cubic LiZrPtGa (space group No. 216), biaxially strained by +4.5% in the (001) plane
functional: HSE
theoretical band gap: 1.56 eV

Mo3W3Pt2 (space group C2)
functional: BEEF-vdW
density of states within about 0.4 eV of the Fermi level: 0.830 states/eV per atom
energy of mixing from Mo3Pt and W3Pt in the P2/m structure: -0.544 meV/atom

hexagonal Li$_2$Ca$_2$SbBi (space group No. 187)
functional: r²SCAN+D4
hole mass (harmonic mean over directions): 0.173 m_e

triclinic InBiTa$_2$O$_8$ (space group No. 2)
functional: HSE
theoretical band gap: 4.47 eV

monoclinic Ba$_3$Rh$_6$Zn$_2$Cd (space group No. 12)
functional: GGA-PBEsol
remark: doubtful: it relaxed to a cell whose proportions differ from the given one's by over 8%
bulk modulus: 77 GPa

Ga3Al2As5 (space group I-4m2), on the lattice of Ga3Al2P5
functional: r²SCAN
mean distance to the nearest neighbour: 2.365 Å
mean distance from the As site to its 4 nearest neighbours: 2.366 Å

Zn4Se3Te (space group Cm)
functional: PBEsol+D3
volume: 23.7 Å³ per atom

Fe6MnPdB4 (space group Amm2)
functional: r²SCAN
magnetic moment: 1.43 μB per atom